First-principles data

PBEsol run on one adsorbed titanium atom at a step with a triangular microfacet (B type) on the (111) surface of rhodium finished: first-neighbour Rh distance at the step foot = 2.38 angstrom, q_Bader at the step foot = 1.25 e, absolute Hirshfeld spin moment at the foot of the step = 0.00 Bohr magnetons